Computed values

When tetragonal VHf₃CN₂ in I4mm is calculated with r2SCAN meta-GGA, the density is 11.67 g/cm³, the mean distance to the nearest neighbour is 2.155 Å, the lattice constant a is 4.453 Å, the lattice constant c is 8.990 Å and the mean distance from the V site to its 5 nearest neighbours is 2.195 Å.
We ran DFT (PBEsol) on monoclinic Nb₂S₅ in C2/m and found that its density is 3.163 g/cm³, its mean distance to the nearest neighbour is 2.259 Å, its lattice constant a is 14.54 Å, its lattice constant b is 4.617 Å, its lattice constant c is 5.415 Å and its β of the conventional cell is 90.56 °.